TaRuCoZn (F-43m, No. 216) / PET-OMat-S (machine-learned potential) / bulk modulus B0: 211 GPa
HgBe3S3Se (R3m, No. 160) / B3LYP / bulk modulus B0: 72 GPa
SrRuZnH6 (R3m, No. 160) / PET-OMat-S+D3(BJ) (machine-learned potential) / bulk modulus B0: 56 GPa
Hf5Cr (Cmmm, No. 65) / PET-OMat-S (machine-learned potential) / bulk modulus B0: 103 GPa
Ir5Pt3 (P4/mmm, No. 123) / GGA-PBEsol / bulk modulus B0: 343 GPa
Ge5Sb3 (Pm-3m, No. 221) / GGA-PBEsol / bulk modulus B0: 71 GPa
Ti2VRh9 (P-3m1, No. 164) / GGA-PBEsol / bulk modulus B0: 269 GPa
IrNi2Ge4 (R-3m, No. 166) / MACE-MPA-0 (machine-learned potential) / bulk modulus B0: 131 GPa